Calculated properties

With HSE06, we obtain for hydrogen in an interstitial position adjacent to silver at a substitutional site in diamond cubic Si (charge -1, spin 1/2, about Cs symmetry, nucleus: Si with 3 Si at 2.32 to 2.36 Å and 1 Ag at 2.46 Å, with the most spin, mean of 2 alike) (remark: not fully relaxed; the isotropic part lacks core polarization) an isotropic part of the ²⁹Si hyperfine tensor of -135 MHz and a ²⁹Si anisotropic HFCC A<sub>aniso</sub> (A∥ = A<sub>iso</sub> + 2A_aniso) of -26.0 MHz.